r²SCAN molecular dynamics gives the recoil ejection of Cu from the surface of initially adsorbate-free Cu(111) slab with H added at an areal density of 13.7 nm⁻² (kick along the outward normal to the Cu atom, which has 9 Cu-Cu and 3 Cu-H bonds to the surface and lies 0.79 Å below the highest atom, 0.66 nm² cell at 0 K, one trajectory after a recoil of 5.653 eV) an atomic-sphere magnetic moment of the Cu at t = 130.55 fs of 0.24 Bohr magnetons and an atomic-sphere magnetic moment of the Cu at t = 174.55 fs of 0.30 Bohr magnetons.